Calculated properties

1. (101̄0) BaCaF₂ surface (R3̄m, rhombohedral), film 7.5 angstroms in thickness: SevenNet-0+D3(BJ) (machine-learned potential) surface formation energy 0.35 J/m^2
2. (001) B₄Ir₄La surface (P4₂/n, tetragonal), film 4.0 angstroms in thickness: r2SCAN+SOC (remark: doubtful: it includes the strain energy of another functional's geometry) surface formation energy 2.03 J/m^2
3. (110) In₃Rh₇ surface (C2/m, monoclinic), film 7.7 angstroms in thickness: HSE06 (remark: doubtful: it includes the strain energy of another functional's geometry) surface formation energy 1.83 J/m^2
4. (100) In₃Zr surface (I4/mmm, tetragonal), film 8.4 angstroms in thickness: HSE06 (remark: doubtful: it includes the strain energy of another functional's geometry) surface formation energy 1.25 J/m^2
5. FrLuS2 (R-3m), (11-20) surface, 4.0 Å film: PBEsol surface formation energy 0.36 J/m^2
6. Nb5In2 (C2/m), (100) surface, 9.9 Å film: PBEsol surface formation energy 2.08 J/m^2
7. (100) Bi₂PdY surface (P4/nmm, tetragonal), film 6.9 angstroms in thickness: PET-OMAD-S (machine-learned potential) surface formation energy 0.78 J/m^2
8. Pt7Ag6 (R-3m), (10-11) surface, 4.5 Å film: r2SCAN surface formation energy 1.51 J/m^2
9. (112̄0) BaGe₂Ni surface (R3̄m, rhombohedral), film 8.1 angstroms in thickness: HSE06 (remark: doubtful: it includes the strain energy of another functional's geometry) surface formation energy 0.71 J/m^2
10. (101) AsBaSc surface (P4/nmm, tetragonal), film 15.9 angstroms in thickness: r2SCAN+SOC (remark: doubtful: it includes the strain energy of another functional's geometry) surface formation energy 0.85 J/m^2
11. (101̄0) CdSe₃Zn₂ surface (P31m, trigonal), film 6.1 angstroms in thickness: PBEsol surface formation energy 0.36 J/m^2
12. Ba2PdGa2 (C2/m), (010) surface, 8.6 Å film: PBEsol surface formation energy 0.67 J/m^2
13. (001) ScSe₂ surface (C2/m, monoclinic), film 15.7 angstroms in thickness: r2SCAN+rVV10 surface formation energy 0.53 J/m^2
14. (112̄0) SSe₃TeZn₅ surface (R3m, rhombohedral), film 4.0 angstroms in thickness: MACE-MPA-0 (machine-learned potential) surface formation energy 0.21 J/m^2
15. (010) Se₅Tl₂ surface (C2/m, monoclinic), film 12.3 angstroms in thickness: HSE06 surface formation energy 0.08 J/m^2
16. Ir5Pd (P-3m1), (10-10) surface, 4.7 Å film: PET-OMAD-S (machine-learned potential) surface formation energy 2.86 J/m^2
17. (010) Mo₃NbW₂ surface (Cmmm, orthorhombic), film 14.2 angstroms in thickness: PBEsol surface formation energy 4.20 J/m^2
18. Ba3CrN3 (P63/m), (0001) surface, 13.5 Å film: OFR2 (remark: doubtful: it includes the strain energy of another functional's geometry) surface formation energy 0.62 J/m^2
19. Pd6Cu2Ge (P-62m), (10-10) surface, 6.3 Å film: WC (remark: doubtful: it includes the strain energy of another functional's geometry) surface formation energy 1.78 J/m^2
20. (0001) Al₃Ir surface (P6₃/mmc, hexagonal), film 7.7 angstroms in thickness: LDA surface formation energy 1.63 J/m^2
21. (110) Al₅CoNi₂Ru₂ surface (P4/mmm, tetragonal), film 8.3 angstroms in thickness: r2SCAN surface formation energy 2.11 J/m^2
22. (110) PdRuZr₂ surface (P4/mmm, tetragonal), film 6.8 angstroms in thickness: PBEsol surface formation energy 1.72 J/m^2
23. In2PSb (P21/m), (010) surface, 5.5 Å film: BEEF-vdW (remark: doubtful: it includes the strain energy of another functional's geometry) surface formation energy 0.37 J/m^2
24. (311) alpha-CaF₂ surface, film 11.4 angstroms in thickness: HSE06 surface formation energy 0.99 J/m^2 [experimental value: CaF2 (Fm-3m): surface energy 0.45 J/m² (298 K)]